Computed values

W4Se5Te3 (Cm) by PET-MAD-S 1.6+D3(BJ) (machine-learned potential) → bulk modulus B<sub>0</sub> 43 GPa